Simulation summary

* the gas-phase dissociative electron attachment e⁻ + GeH2(NHMe2) → GeH2⁻ + HNMe2: r2SCAN-D4//ωB97X-D3(BJ) (remark: not checked against measurements) thermochemical threshold energy at 0 K 0.02 eV
* gas-phase dissociative ionization e⁻ + Zr(NMe2)(OH) → Zr(OH)⁺ + NMe2 + 2 e⁻: B2GP-PLYP-D3(BJ)//ωB97X-D3(BJ) (remark: not checked against measurements; a ground state's spin is unsure) thermochemical threshold energy at 0 K 9.95 eV
* dipolar dissociation (DD) channel e⁻ + SiH3(OH) → H⁻ + [SiH2(OH)]⁺ + e⁻ (gas phase): B2GP-PLYP-D3(BJ)//ωB97X-D3(BJ) (remark: not checked against measurements) thermochemical threshold energy at 0 K 10.58 eV
* gas-phase dissociative ionization e⁻ + Si(OMe)3(OCH2CF3) → Si(OMe)2(OCH2CF3) + OCH3⁺ (rearranged) + 2 e⁻: PBE0-D3(BJ)//ωB97X-D3(BJ) (remark: not checked against measurements) thermochemical threshold energy at 0 K 12.41 eV
* the gas-phase dissociative electron attachment e⁻ + CF2ClCF2Cl → CF2ClCF2 + Cl⁻, parent molecule: 1,2-dichlorotetrafluoroethane: ωB97M-V//ωB97X-D3(BJ) (remark: not checked against measurements) thermochemical threshold energy at 0 K 0.03 eV
* the gas-phase dissociative ionization e⁻ + GeMe3(vinyl) → GeMe3⁺ + C2H3 + 2 e⁻: r2SCAN-D4//ωB97X-D3(BJ) (remark: not checked against measurements) thermochemical threshold energy at 0 K 9.86 eV
* gas-phase dissociative ionization e⁻ + SiMe3(OPh) → SiMe3 + OPh⁺ + 2 e⁻: r2SCAN-D4//ωB97X-D3(BJ) (remark: not checked against measurements) thermochemical threshold energy at 0 K 12.80 eV
* PBr + O⁺ + 2e⁻ channel in the electron ionization of gas-phase POBr: CCSD(T)//ωB97X-D3(BJ) (remark: not checked against measurements) thermochemical threshold energy at 0 K 19.90 eV
* the gas-phase dissociative electron attachment e⁻ + Y(SH)3 → Y(SH)2 + SH⁻: PBE0-D3(BJ)//ωB97X-D3(BJ) (remark: not checked against measurements) thermochemical threshold energy at 0 K 1.85 eV
* the gas-phase dissociative electron attachment e⁻ + TaF5(SMe2) → TaF4(SMe2) + F⁻: B2GP-PLYP-D3(BJ)//ωB97X-D3(BJ) (remark: not checked against measurements) thermochemical threshold energy at 0 K 2.91 eV
* dissociative electron attachment to gas-phase CHFBr yielding F⁻ and CHBr: PBE0-D3(BJ)//ωB97X-D3(BJ) (remark: not checked against measurements; a ground state's spin is unsure) thermochemical threshold energy at 0 K 1.82 eV
* the gas-phase dissociative electron attachment e⁻ + ReS3 → ReS2 + S⁻: PBE0-D3(BJ)//ωB97X-D3(BJ) (remark: not checked against measurements) thermochemical threshold energy at 0 K 2.83 eV
* gas-phase ion-pair formation e⁻ + TiF4(thf) → TiF4⁻ + THF⁺ + e⁻, thf: tetrahydrofuran: PBE0-D3(BJ)//ωB97X-D3(BJ) (remark: not checked against measurements) thermochemical threshold energy at 0 K 8.15 eV
* the gas-phase dissociative ionization e⁻ + FeBr(CO)4 → FeBr(CO)3 + CO⁺ + 2 e⁻: B2GP-PLYP-D3(BJ)//ωB97X-D3(BJ) (remark: not checked against measurements; a ground state's spin is unsure) thermochemical threshold energy at 0 K 15.33 eV
* gas-phase dissociative electron attachment e⁻ + ZnEt(tBu) → ZnEt + tBu⁻: r2SCAN-D4//ωB97X-D3(BJ) (remark: not checked against measurements) thermochemical threshold energy at 0 K 2.44 eV
* TeOF3⁺ formation from gas-phase TeOF4 (e⁻ + TeOF4 → TeOF3⁺ + F + 2e⁻): r2SCAN-D4//ωB97X-D3(BJ) (remark: not checked against measurements; a ground state's spin is unsure) thermochemical threshold energy at 0 K 14.28 eV